Computed values

Ta3W (Immm), (010) face / r2SCAN / work function Φ 4.84 eV
MgFe4P2 (Pnnm), (121) surface / r2SCAN / work function Φ 4.21 eV
CoPd3S (R-3c), (01-12) face / r2SCAN / work function Φ 5.25 eV
Cr2VTe3 (P63/mcm), (11-22) face / r2SCAN+rVV10 / work function Φ 4.24 eV
Zr6O2N (Pnnm), (102) face / r2SCAN / work function Φ 2.99 eV
diiron phosphide (P-62m), (10-10) face / r2SCAN / work function Φ 4.65 eV
Sm2CrNiSi4 (Pmmn), (103) surface / r2SCAN / work function Φ 3.49 eV
copper thiochromite (Fd-3m), (310) face / r2SCAN / work function Φ 5.75 eV
Sc3B4C (R-3m), (10-17) face / r2SCAN / work function Φ 3.32 eV
TlSn2Sb (Pmmn), (001) face / r2SCAN+rVV10 / work function Φ 4.17 eV
Sc2TiMn3Si3 (Amm2), (010) surface / r2SCAN / work function Φ 3.05 eV
WFe2CoP2 (Pmn21), (110) face / r2SCAN / work function Φ 4.46 eV
Tb3SnB (Pm-3m), (310) face / r2SCAN / work function Φ 3.02 eV
KHgSn (C2/m), (010) face / r2SCAN+rVV10 / work function Φ 3.18 eV
TaNb4Fe4As4 (I4/m), (100) face / r2SCAN / work function Φ 4.22 eV
Li4Fe3CoAs4 (Pban), (001) face / r2SCAN / work function Φ 2.93 eV
YFe2Al2C (P4/mmm), (102) face, nonmagnetic calculation / PBEsol / work function Φ 4.43 eV
Mn2Ir (Cmmm), (151) surface / r2SCAN / work function Φ 4.48 eV
YFeCuGe2 (P21/m), (10-1) face / PBEsol / work function Φ 3.44 eV
HfTi4N (C2/c), (11-3) surface / r2SCAN / work function Φ 3.44 eV
Ni2Pd5Sb (I4/mmm), (112) surface / r2SCAN / work function Φ 4.53 eV
TiW (Fd-3m), (310) face / r2SCAN+rVV10 / work function Φ 3.83 eV
HfTi2Ni9 (P63/mmc), (10-11) face, nonmagnetic calculation / r2SCAN / work function Φ 4.57 eV
La2Ni17 (R-3m), (10-11) face / r2SCAN / work function Φ 3.66 eV
Fe5B3 (I4/mcm), (101) face / r2SCAN / work function Φ 4.59 eV
V4MnFe3 (P-4m2), (001) surface / r2SCAN / work function Φ 4.15 eV
RbK5Si6B18 (P-3m1), (0001) face / r2SCAN / work function Φ 1.89 eV
corundum-type Ti2O3 (R-3c), (11-23) surface / r2SCAN / work function Φ 2.94 eV [experimental value: Ti2O3 (R-3c): work function 3.9 eV (single crystal, (10-12) face, UHV cleaved)]
NaLiInGe (P-3m1), (0001) surface / r2SCAN / work function Φ 2.08 eV
Ni2RhIn3 (Cmmm), (041) face, nonmagnetic calculation / r2SCAN / work function Φ 4.39 eV
MnIrGa (P63/mmc), (11-20) face / r2SCAN / work function Φ 4.73 eV
BaCdInBi2 (R-3m), (10-14) face / r2SCAN / work function Φ 3.47 eV